Relaxed structures from a DFT study of interstitial H near the interface of SiO2 on Ge(001)

They can include metastable forms and reference structures, such as a clean host or a free molecule. Learned potentials proposed many of the starting structures, and made any amorphous part.

A periodic cell (Ge192H9O142Si60, net moment 1 μB), relaxed in HSE06:
403
Lattice="11.3532 11.3532 0 -11.3532 11.3532 0 -0.0758 -0.4005 28.642" pbc="T T T"
O -0.027 5.693 0.383
O -5.688 11.231 0.399
O 5.628 11.198 0.382
O -0.094 17.199 0.396
Ge -1.522 10.111 0.643
Ge 9.848 10.105 0.626
Ge -4.423 6.866 0.799
Ge -4.421 18.197 0.81
Ge -1.079 4.371 0.892
Ge -1.73 14.978 0.932
Ge -6.827 10.06 1.045
Ge 6.687 12.447 1.041
Ge 3.659 3.686 1.051
Ge 1.137 6.783 1.14
Ge 4.506 10.022 1.057
Ge -4.633 12.483 1.063
Ge -9.35 13.2 1.101
Ge 1.985 13.176 1.114
Ge 3.644 15.016 1.051
Ge 1.185 18.198 1.127
Ge -2.923 5.465 2.158
Ge -0.186 8.569 2.158
Ge -2.912 16.797 2.161
Ge -0.169 19.941 2.161
Ge 0.054 2.725 2.303
Ge -5.71 8.326 2.317
Ge 5.647 8.308 2.33
Ge -2.897 11.268 2.293
Ge 8.443 11.252 2.263
Ge 0.034 14.038 2.325
Ge 2.718 5.461 2.427
Ge -8.497 11.291 2.367
Ge 2.846 11.268 2.377
Ge -5.879 14.093 2.38
Ge 5.461 14.063 2.37
Ge 2.712 16.812 2.408
Ge -1.547 7.02 3.583
Ge -1.527 18.371 3.566
Ge 4.182 6.93 3.731
Ge -4.262 9.763 3.716
Ge 1.318 9.826 3.659
Ge 7.093 9.759 3.713
Ge -1.439 12.634 3.715
Ge 9.887 12.669 3.654
Ge -4.339 15.49 3.682
Ge 7.019 15.462 3.654
Ge 4.18 18.285 3.71
Ge 1.333 21.2 3.652
Ge 1.321 4.114 3.879
Ge -7.129 12.624 3.875
Ge 4.21 12.613 3.879
Ge 1.297 15.483 3.856
Ge -0.141 5.617 5.11
Ge -2.885 8.352 5.145
Ge 2.733 8.385 5.091
Ge -0.059 11.208 5.15
Ge 11.29 11.246 5.107
Ge -2.908 14.06 5.097
Ge 8.447 14.063 5.092
Ge -5.734 16.885 5.145
Ge 5.625 16.882 5.116
Ge -0.146 16.975 5.112
Ge -2.875 19.703 5.132
Ge 2.737 19.742 5.082
Ge -5.688 11.173 5.176
Ge 5.663 11.169 5.174
Ge -8.581 14.044 5.24
Ge 2.751 14.047 5.221
Ge -1.525 4.164 6.524
Ge -4.329 6.949 6.544
Ge 1.323 6.981 6.545
Ge 7.033 6.958 6.548
Ge -7.182 9.776 6.533
Ge 4.17 9.775 6.536
Ge -1.527 15.516 6.526
Ge 1.324 18.339 6.537
Ge -1.464 21.151 6.531
Ge 1.329 1.275 6.587
Ge -1.469 9.775 6.559
Ge -4.288 12.63 6.559
Ge 1.332 12.625 6.592
Ge 7.064 12.63 6.551
Ge -7.144 15.48 6.591
Ge 4.206 15.479 6.567
Ge -0.09 2.74 7.941
Ge -5.762 8.36 7.945
Ge 5.595 8.364 7.948
Ge -0.09 14.093 7.941
Ge -2.925 5.543 7.985
Ge 2.759 5.552 7.963
Ge -0.068 8.381 8.007
Ge -8.594 11.199 7.971
Ge -2.888 11.205 7.97
Ge 2.765 11.201 7.974
Ge 8.469 11.208 7.963
Ge -5.725 14.044 7.987
Ge 5.625 14.047 7.975
Ge -2.922 16.9 7.987
Ge 2.762 16.907 7.951
Ge -0.066 19.75 7.99
Ge 1.347 4.122 9.382
Ge -1.502 6.955 9.412
Ge 4.188 6.959 9.378
Ge -4.348 9.787 9.358
Ge 1.348 9.812 9.415
Ge 7.009 9.792 9.356
Ge -7.167 12.616 9.383
Ge 4.191 12.618 9.382
Ge -1.482 12.659 9.355
Ge 9.87 12.661 9.353
Ge -4.32 15.474 9.408
Ge 1.35 15.477 9.375
Ge 7.029 15.471 9.404
Ge -1.497 18.319 9.404
Ge 4.186 18.31 9.376
Ge 1.346 21.166 9.415
Ge -0.083 -0.08 10.798
Ge 2.764 2.681 10.802
Ge -0.062 5.532 10.814
Ge 5.596 5.537 10.807
Ge -8.566 8.386 10.792
Ge -2.943 8.394 10.806
Ge 2.789 8.387 10.793
Ge 8.412 8.397 10.804
Ge -5.754 11.19 10.803
Ge 5.603 11.193 10.802
Ge -0.081 11.271 10.799
Ge -2.894 14.036 10.798
Ge 2.766 14.036 10.799
Ge 8.456 14.036 10.796
Ge -0.058 16.892 10.808
Ge 5.596 16.889 10.805
Ge -1.465 4.073 12.216
Ge 4.2 4.087 12.208
Ge -4.365 6.977 12.235
Ge 1.375 6.978 12.188
Ge 6.989 6.978 12.234
Ge -7.175 9.791 12.248
Ge 4.181 9.792 12.247
Ge -1.545 9.877 12.181
Ge 9.806 9.882 12.182
Ge -4.313 12.6 12.193
Ge 7.04 12.601 12.194
Ge -1.461 15.43 12.212
Ge 4.2 15.44 12.208
Ge 1.377 18.333 12.19
Ge 1.342 1.29 12.262
Ge 1.347 12.642 12.26
Ge -0.069 8.482 13.496
Ge -0.067 19.841 13.494
Ge -2.918 5.502 13.558
Ge 2.789 5.525 13.588
Ge -5.716 13.991 13.608
Ge 5.635 13.99 13.609
Ge -2.917 16.856 13.556
Ge 2.792 16.879 13.588
Ge -0.076 2.681 13.719
Ge -5.79 8.379 13.704
Ge 5.563 8.379 13.704
Ge -8.616 11.188 13.681
Ge -2.956 11.229 13.707
Ge 2.74 11.186 13.682
Ge 8.393 11.229 13.71
Ge -0.072 14.035 13.714
Ge -1.441 6.977 14.806
Ge -1.439 18.334 14.8
Ge -4.284 4.062 14.993
Ge -7.183 12.621 15.044
Ge 4.172 12.619 15.049
Ge -4.282 15.415 14.994
Ge 1.321 4.214 15.063
Ge 4.126 6.944 15.097
Ge 1.329 9.746 15.103
Ge -4.386 9.786 15.145
Ge 6.964 9.784 15.149
Ge 1.325 15.565 15.062
Ge 4.129 18.299 15.098
Ge 1.326 21.106 15.106
Ge -1.516 1.267 15.164
Ge -1.51 12.617 15.159
Ge 0.363 6.175 16.209
Ge 0.369 17.531 16.196
Ge 3.03 3.008 16.305
Ge 5.473 5.3 16.332
Ge 2.226 7.848 16.347
Ge -2.664 8.453 16.265
Ge 3.031 14.358 16.308
Ge 5.476 16.654 16.333
Ge 2.229 19.205 16.342
Ge -2.66 19.808 16.263
Ge -2.57 3.065 16.424
Ge -2.563 14.415 16.418
Ge -0.349 10.896 16.509
Ge 10.999 10.904 16.512
Ge 5.531 11.247 16.546
Ge -5.82 11.251 16.537
H -1.482 4.134 16.565
H -1.475 15.485 16.558
O -1.44 9.561 16.843
O -1.44 20.918 16.844
O 4.222 4.182 16.881
O 4.224 15.534 16.874
O -4.734 12.369 17.366
O 6.629 12.353 17.376
O -3.097 18.981 17.747
O 2.421 2.346 17.838
O -4.925 5.686 17.787
O -0.491 6.043 17.769
O -3.101 7.627 17.75
H 2.524 8.183 17.807
O -6.746 10.445 17.837
O 4.6 10.449 17.847
O 2.433 13.7 17.847
O -4.927 17.05 17.782
O -0.486 17.408 17.754
H 2.521 19.534 17.805
O -2.998 2.735 18.116
O -5.653 8.099 18.131
O 5.707 8.115 18.131
O -2.98 14.075 18.11
O -0.07 -0.006 18.209
O -0.048 11.326 18.207
Si 6.923 7.084 18.45
Si -4.431 7.076 18.454
Si -4.306 13.304 18.614
Si 7.042 13.299 18.621
O 1.273 4.522 18.756
O 1.241 15.85 18.76
Si -6.174 9.395 18.934
Si 5.173 9.399 18.945
O -5.459 14.346 19.005
O 5.867 14.318 19.009
Si 2.22 3.28 19.135
Si 2.227 14.64 19.14
Si 0.152 5.596 19.177
Si 0.138 16.946 19.165
O -2.385 10.6 19.346
O 8.96 10.581 19.359
Si -0.784 10.749 19.534
Si 10.562 10.746 19.534
O 3.575 15.338 19.647
O 3.578 3.934 19.671
O -4.926 10.004 19.729
O 6.411 10.016 19.75
O 0.819 6.89 19.887
O -0.277 9.27 19.923
O 0.815 18.228 19.887
O -0.261 20.619 19.888
O -7.283 8.906 19.981
O 4.066 8.894 19.987
O -4.061 12.459 19.959
O 7.307 12.462 19.969
O -0.943 4.914 20.128
O -4.094 7.011 20.055
O -0.986 16.278 20.092
O -4.094 18.372 20.05
Si -3.705 10.912 20.208
Si 7.645 10.911 20.221
Si -6.271 15.1 20.151
Si 5.066 15.094 20.15
O 1.618 2.419 20.361
O 1.664 13.768 20.378
O 5.628 16.544 20.494
O -5.753 16.572 20.474
O -0.491 0.387 20.771
Si 0.513 8.195 20.789
O -0.484 11.763 20.755
Si 0.516 19.548 20.77
O -1.783 2.64 21.227
Si -4.452 5.878 21.165
O -1.802 13.999 21.215
Si -4.473 17.24 21.153
Si -1.758 4.251 21.342
O -3.257 4.812 21.296
O 1.875 8.889 21.321
Si -1.786 15.612 21.312
O -3.292 16.156 21.281
O 1.878 20.238 21.306
Si -7.936 8.411 21.363
Si 3.412 8.409 21.373
O 3.382 6.786 21.506
O 3.392 18.142 21.491
O -6.231 14.335 21.576
O 5.061 14.313 21.567
O -3.479 10.648 21.776
O 7.874 10.648 21.789
O 1.699 15.917 21.848
Si -0.894 1.459 21.9
Si 1.633 2.909 21.907
O 1.699 4.554 21.855
Si -0.903 12.824 21.886
Si 1.632 14.273 21.918
O -0.268 7.677 22.117
O -0.273 19.055 22.102
Si 2.685 5.698 22.493
Si 2.688 17.061 22.482
O 0.38 2.175 22.583
O 6.487 6.399 22.647
O -7.154 9.096 22.601
O 4.198 9.098 22.607
O 0.36 13.555 22.572
O -1.031 4.615 22.746
O -4.85 6.393 22.658
O -1.041 16.002 22.699
O -8.455 13.787 22.773
O 2.867 13.807 22.829
Si -7.088 14.631 22.917
Si 4.248 14.636 22.928
O -1.67 12.034 23.07
O 9.681 12.035 23.087
O 3.886 4.838 23.169
Si -3.155 11.422 23.154
Si 8.196 11.425 23.167
O 3.884 16.203 23.168
O -4.157 12.665 23.384
O 7.185 12.661 23.392
O 1.781 6.576 23.506
O 1.781 17.948 23.487
Si 0.382 7.406 23.58
O -6.472 11.511 23.552
O 4.862 11.519 23.56
Si 0.386 18.782 23.56
Si -6.987 10.027 23.912
Si 4.357 10.03 23.92
O 5.122 14.095 24.148
O -3.014 16.739 24.135
Si -1.428 5.16 24.206
O -3.01 5.37 24.158
Si -4.284 6.33 24.183
O 0.638 8.847 24.247
Si -5.533 12.638 24.22
Si 5.809 12.641 24.226
O -6.235 14.083 24.15
Si -1.431 16.542 24.16
Si -4.294 17.692 24.169
O 0.644 20.218 24.236
O -3.37 10.373 24.358
O 7.982 10.378 24.373
O -0.653 17.925 24.443
O -0.652 6.55 24.468
O -3.82 7.817 24.564
O 7.52 7.824 24.552
O -8.43 10.215 24.594
O 2.913 10.203 24.603
O -5.85 9.411 24.896
O 5.497 9.42 24.904
Si -4.252 9.259 25.124
Si 7.094 9.262 25.128
Si -9.703 9.53 25.293
Si 1.642 9.515 25.304
O -1.127 4.142 25.428
O -5.216 5.732 25.389
O -1.114 15.512 25.368
O -5.213 17.083 25.378
O -5.226 12.368 25.791
O 6.098 12.371 25.8
O -3.014 13.795 26.09
O 8.3 13.799 26.076
O 2.223 8.338 26.248
O -10.535 10.6 26.184
O 0.808 10.589 26.191
O 2.235 19.703 26.233
Si -2.151 3.69 26.599
H -1.724 7.909 26.639
Si -2.12 15.065 26.553
H -1.758 19.207 26.645
O -3.838 9.313 26.695
O 7.512 9.299 26.698
Si -4.816 4.981 26.79
Si -4.452 13.411 26.755
Si 6.877 13.414 26.762
O -5.317 14.794 26.832
O 6.011 14.799 26.847
Si -4.804 16.333 26.776
O -3.189 4.914 26.942
O -3.173 16.267 26.915
Si -2.709 8.517 27.557
Si 8.636 8.501 27.564
Si 2.435 8.353 27.84
Si -10.531 10.873 27.784
Si 0.808 10.861 27.79
Si 2.48 19.742 27.82
O -1.253 14.721 27.869
O -1.418 3.237 27.953
O -5.415 5.75 28.091
O 5.959 5.745 28.079
O -9.682 12.213 28.071
O 1.659 12.201 28.078
O 3.936 8.781 28.223
O -7.379 8.853 28.183
O -4.133 12.816 28.203
O 7.191 12.816 28.21
H 3.913 14.959 28.25
H 3.933 3.642 28.255
H 0.093 16.283 28.269
O 2.038 6.915 28.41
O 2.128 18.297 28.41
O -9.869 9.526 28.454
O 1.46 9.515 28.466
O -0.617 11.022 28.53
O 10.753 11.02 28.529
O -3.331 7.449 28.573
O -3.35 18.836 28.623

A periodic cell (Ge192H9O142Si60, charge -1), relaxed in HSE06:
403
Lattice="11.3532 11.3532 0 -11.3532 11.3532 0 -0.0758 -0.4005 28.642" pbc="T T T"
O 10.879 11.364 0.039
O -0.025 5.692 0.392
Ge 7.359 7.372 0.442
O -5.686 11.222 0.39
O 5.601 11.215 0.393
O 0.076 16.981 0.377
Ge 9.798 10.021 0.665
Ge -1.514 10.111 0.655
Ge -4.41 6.859 0.811
Ge -1.068 4.364 0.898
Ge -1.114 15.776 0.895
Ge 3.673 3.697 1.06
Ge 1.147 6.781 1.142
Ge 4.564 9.97 1.109
Ge -6.816 10.052 1.059
Ge 6.685 12.433 1.056
Ge -4.654 12.487 1.067
Ge -9.331 13.205 1.121
Ge 1.995 13.178 1.123
Ge 3.652 15.021 1.067
Ge 1.168 18.116 1.15
Ge -2.983 17.006 2.04
Ge -2.913 5.456 2.17
Ge -0.17 8.572 2.164
Ge -0.186 19.874 2.172
Ge 0.066 2.722 2.313
Ge 5.806 8.226 2.26
Ge -5.69 8.328 2.332
Ge 8.422 11.222 2.286
Ge -2.901 11.28 2.285
Ge 0.034 14.096 2.28
Ge 2.741 5.478 2.435
Ge -8.483 11.291 2.383
Ge 2.869 11.256 2.363
Ge -5.87 14.108 2.394
Ge 5.467 14.061 2.379
Ge 2.734 16.802 2.45
Ge -1.536 7.023 3.584
Ge 9.891 12.654 3.643
Ge -4.274 15.543 3.593
Ge -1.544 18.344 3.594
Ge 1.327 21.185 3.629
Ge 4.231 6.976 3.682
Ge -4.247 9.774 3.723
Ge 1.333 9.842 3.657
Ge 7.061 9.751 3.732
Ge -1.448 12.69 3.668
Ge 7.026 15.454 3.663
Ge 4.199 18.287 3.727
Ge 1.333 4.127 3.876
Ge -7.118 12.636 3.887
Ge 4.212 12.607 3.884
Ge 1.314 15.457 3.878
Ge -0.129 5.623 5.113
Ge -2.87 8.36 5.146
Ge 2.753 8.385 5.07
Ge -0.059 11.247 5.109
Ge 11.299 11.239 5.1
Ge -2.908 14.099 5.066
Ge 8.459 14.053 5.092
Ge -5.707 16.898 5.089
Ge 5.642 16.883 5.127
Ge -0.13 16.97 5.117
Ge -2.867 19.719 5.138
Ge 2.741 19.747 5.079
Ge -5.677 11.183 5.182
Ge 5.667 11.174 5.188
Ge 2.77 14.041 5.237
Ge -8.573 14.056 5.244
Ge -1.515 4.164 6.519
Ge -4.314 6.956 6.546
Ge 1.339 6.994 6.536
Ge -7.176 9.783 6.529
Ge -1.455 9.805 6.538
Ge 4.17 9.776 6.535
Ge -4.271 12.653 6.543
Ge -1.52 15.52 6.524
Ge -4.315 18.313 6.534
Ge 1.335 18.339 6.538
Ge -1.456 21.153 6.534
Ge 1.336 1.278 6.578
Ge 1.334 12.627 6.591
Ge 7.069 12.633 6.558
Ge -7.113 15.501 6.563
Ge 4.218 15.482 6.575
Ge -0.082 2.741 7.937
Ge 2.776 5.558 7.946
Ge -5.755 8.365 7.942
Ge 5.6 8.362 7.94
Ge -0.088 14.095 7.94
Ge -2.913 5.546 7.983
Ge -0.058 8.398 7.99
Ge -8.586 11.205 7.967
Ge -2.881 11.218 7.959
Ge 2.763 11.199 7.974
Ge 8.478 11.212 7.964
Ge -5.716 14.056 7.974
Ge 5.635 14.051 7.981
Ge -2.92 16.905 7.98
Ge 2.772 16.911 7.954
Ge -0.056 19.753 7.99
Ge -4.34 9.795 9.348
Ge 1.359 4.129 9.368
Ge -1.491 6.968 9.401
Ge 4.193 6.963 9.375
Ge 1.349 9.815 9.419
Ge 7.012 9.793 9.35
Ge -7.156 12.625 9.374
Ge 4.191 12.621 9.379
Ge -1.478 12.663 9.355
Ge 9.878 12.665 9.354
Ge -4.314 15.479 9.405
Ge 1.354 15.479 9.373
Ge 7.038 15.477 9.405
Ge -1.493 18.321 9.399
Ge 4.194 18.315 9.376
Ge 1.355 21.17 9.412
Ge -0.074 -0.076 10.797
Ge 2.771 2.686 10.793
Ge -0.054 5.541 10.803
Ge 5.599 5.539 10.804
Ge -8.559 8.392 10.79
Ge -2.938 8.4 10.8
Ge 2.791 8.388 10.792
Ge 8.416 8.4 10.798
Ge -5.749 11.193 10.795
Ge 5.604 11.195 10.798
Ge -0.082 11.274 10.802
Ge -2.892 14.039 10.796
Ge 2.767 14.037 10.799
Ge 8.464 14.041 10.795
Ge -0.055 16.896 10.804
Ge 5.603 16.893 10.803
Ge -1.458 4.081 12.211
Ge 4.2 4.09 12.205
Ge -4.358 6.977 12.23
Ge 1.376 6.984 12.189
Ge 6.991 6.984 12.228
Ge -7.169 9.796 12.246
Ge 4.179 9.798 12.245
Ge -1.546 9.883 12.186
Ge 9.813 9.882 12.176
Ge -4.309 12.598 12.19
Ge 7.045 12.605 12.189
Ge -1.459 15.433 12.21
Ge 4.205 15.442 12.203
Ge 1.381 18.338 12.185
Ge 1.354 1.294 12.259
Ge 1.342 12.646 12.263
Ge -0.069 8.488 13.5
Ge -2.916 16.861 13.549
Ge -0.063 19.844 13.493
Ge -2.915 5.504 13.559
Ge 2.787 5.528 13.585
Ge -5.719 13.986 13.6
Ge 5.64 13.993 13.605
Ge 2.795 16.881 13.582
Ge -0.068 2.685 13.711
Ge -5.787 8.374 13.695
Ge 5.563 8.383 13.699
Ge -8.607 11.193 13.684
Ge -2.959 11.232 13.717
Ge 2.733 11.188 13.684
Ge 8.4 11.232 13.702
Ge -0.077 14.039 13.72
Ge -1.44 6.98 14.81
Ge -1.436 18.334 14.798
Ge -4.282 4.062 14.997
Ge 4.17 12.624 15.04
Ge -4.29 15.417 14.976
Ge 1.323 4.215 15.064
Ge 4.12 6.952 15.091
Ge -4.392 9.774 15.142
Ge 1.32 9.754 15.116
Ge 6.967 9.79 15.138
Ge -7.175 12.622 15.056
Ge 1.327 15.572 15.057
Ge 4.133 18.296 15.094
Ge 1.332 21.11 15.105
Ge -1.504 1.265 15.154
Ge -1.519 12.629 15.176
Ge 0.36 6.173 16.212
Ge 0.375 17.538 16.195
Ge 3.029 3.009 16.309
Ge 5.464 5.299 16.31
Ge 2.221 7.849 16.349
Ge -2.666 8.453 16.27
Ge 3.036 14.367 16.3
Ge 5.476 16.653 16.34
Ge 2.236 19.208 16.337
Ge -2.658 19.814 16.25
Ge -2.56 3.058 16.413
Ge -2.587 14.432 16.425
Ge -0.36 10.907 16.529
Ge 11.006 10.905 16.517
Ge -5.82 11.228 16.543
Ge 5.529 11.249 16.532
H -1.476 4.131 16.558
H -1.503 15.503 16.581
O -1.439 20.921 16.838
O 4.21 4.195 16.887
O -1.458 9.575 16.853
O 4.225 15.536 16.898
O -4.681 12.296 17.37
O 6.608 12.371 17.364
O -4.905 17.042 17.74
O -3.096 18.993 17.738
O 2.411 2.337 17.838
O -4.925 5.699 17.79
O -0.506 6.042 17.767
O -3.099 7.633 17.762
H 2.521 8.175 17.811
O 4.6 10.439 17.83
O 2.42 13.7 17.831
O -0.463 17.42 17.765
H 2.526 19.531 17.802
O -6.752 10.445 17.857
O -2.968 2.704 18.107
O 5.699 8.096 18.112
O -3.04 14.112 18.115
O -0.074 -0.022 18.224
O -5.647 8.114 18.157
O -0.079 11.333 18.234
Si 6.925 7.075 18.424
Si -4.429 7.083 18.466
Si -4.328 13.274 18.608
Si 7.056 13.296 18.612
O 1.333 15.915 18.734
O 1.226 4.49 18.755
Si 5.164 9.382 18.924
Si -6.184 9.401 18.962
O -5.563 14.234 18.966
O 5.919 14.351 19.017
Si 2.186 3.261 19.138
Si 2.224 14.635 19.127
Si 0.114 5.572 19.177
Si 0.181 16.953 19.163
O -2.405 10.579 19.389
O 8.951 10.555 19.36
Si 10.55 10.734 19.544
Si -0.802 10.727 19.556
O 3.535 3.931 19.682
O 6.4 9.993 19.737
O 3.589 15.228 19.71
O -4.955 10.023 19.778
O 0.785 6.851 19.908
O -0.292 9.236 19.899
O 0.82 18.235 19.917
O -0.266 20.614 19.922
O -7.296 8.895 20.001
O 4.046 8.877 19.956
O 7.296 12.441 19.951
O -4.049 12.471 19.973
O -4.096 18.346 20.023
O -0.996 4.89 20.113
O -4.09 7.01 20.067
Si -6.308 15.045 20.122
O -0.914 16.221 20.075
Si -3.721 10.921 20.245
Si 7.63 10.891 20.211
Si 5.103 15.087 20.172
O 1.556 13.795 20.334
O 1.589 2.396 20.363
O -5.713 16.498 20.377
O 5.593 16.574 20.482
O -0.521 0.379 20.781
Si 0.488 8.173 20.788
O -0.486 11.703 20.805
Si 0.516 19.55 20.805
Si -4.459 17.177 21.091
O -1.823 2.62 21.241
Si -4.477 5.88 21.17
O -1.77 13.968 21.212
O -3.244 16.131 21.217
Si -1.799 4.233 21.34
O -3.301 4.79 21.297
Si 3.394 8.386 21.342
O 1.857 8.868 21.299
Si -1.744 15.58 21.289
O 1.876 20.242 21.347
Si -7.937 8.415 21.395
O 3.363 6.762 21.465
O 3.387 18.145 21.534
O -6.259 14.314 21.564
O 5.173 14.336 21.604
O 1.66 4.539 21.848
O 7.843 10.644 21.782
O -3.502 10.674 21.816
Si -0.93 1.442 21.915
Si 1.602 2.894 21.907
Si -0.892 12.795 21.914
Si 1.621 14.263 21.885
O 1.697 15.908 21.852
O -0.295 7.688 22.126
O -0.268 19.049 22.139
Si 2.658 5.687 22.465
Si 2.686 17.041 22.501
O 0.348 2.162 22.588
O 6.456 6.286 22.581
O -7.147 9.114 22.62
O 4.179 9.077 22.573
O 0.383 13.522 22.587
O -1.059 4.606 22.733
O -4.869 6.39 22.665
O 2.906 13.769 22.706
O -1.008 15.978 22.682
O -8.482 13.778 22.769
Si -7.113 14.624 22.906
Si 4.265 14.612 22.915
O 3.859 4.831 23.139
O -1.686 12.047 23.107
O 9.645 12.01 23.097
Si -3.173 11.438 23.201
Si 8.15 11.412 23.168
O 3.878 16.171 23.175
O -4.183 12.67 23.446
O 7.158 12.662 23.4
O 1.768 6.581 23.476
O 1.771 17.911 23.518
Si 0.366 7.4 23.583
O -6.499 11.523 23.625
O 4.87 11.469 23.575
Si 0.386 18.754 23.593
Si 4.326 9.988 23.903
Si -6.997 10.026 23.951
O -6.263 14.104 24.15
O -3.004 16.703 24.067
Si -4.295 17.643 24.092
Si -1.443 5.143 24.201
O -3.023 5.367 24.154
Si -4.296 6.327 24.191
Si 5.788 12.61 24.249
O 5.065 14.046 24.173
Si -1.431 16.473 24.151
O 0.612 8.826 24.278
Si -5.562 12.662 24.28
O 0.628 20.167 24.317
O 7.505 7.809 24.356
O -3.381 10.377 24.395
O 7.887 10.361 24.358
O -0.656 6.525 24.465
O -0.673 17.883 24.46
O -3.83 7.816 24.563
O -8.449 10.171 24.623
O 2.876 10.189 24.56
O 5.434 9.329 24.89
O -5.857 9.404 24.926
Si 7.035 9.176 25.061
Si -4.258 9.25 25.149
Si 1.631 9.508 25.315
O -5.19 17.084 25.326
O -1.141 4.118 25.413
O -5.222 5.726 25.398
Si -9.701 9.488 25.362
O -1.111 15.447 25.354
O 6.091 12.353 25.82
O -5.287 12.447 25.86
H -1.261 18.628 26.034
O -3.053 13.814 26.085
O 8.297 13.78 26.085
O 0.808 10.591 26.198
O 2.249 8.354 26.258
H 9.739 10.058 26.319
O -10.51 10.56 26.264
O 2.253 19.659 26.284
Si -2.153 3.673 26.6
H -1.712 7.92 26.645
O 7.49 9.085 26.617
Si -2.118 15.05 26.572
O -3.844 9.288 26.717
Si -4.816 4.972 26.798
Si 6.873 13.4 26.777
Si -4.475 13.489 26.805
O 6.013 14.789 26.849
O -3.111 16.315 26.843
Si -4.742 16.433 26.772
O -3.187 4.902 26.933
O -5.294 14.901 26.904
O -1.555 18.93 26.905
Si 9.059 9.004 27.096
Si -2.698 8.509 27.575
Si 0.813 10.864 27.801
Si 2.449 8.359 27.857
Si -10.516 10.83 27.872
O -1.393 14.628 27.936
Si 2.495 19.689 27.875
O -1.41 3.236 27.953
O 6.146 5.98 28.015
O -5.404 5.742 28.101
O -9.677 12.189 28.106
O 1.665 12.203 28.085
O -7.355 8.796 28.219
O 7.194 12.806 28.224
O -4.154 12.877 28.245
H 3.954 3.656 28.266
O 3.942 8.773 28.26
H 3.927 14.985 28.273
O 2.023 6.915 28.397
O -9.825 9.489 28.518
O 1.462 9.516 28.472
O -0.614 11.017 28.536
O 2.133 18.252 28.465
O -3.304 7.417 28.576
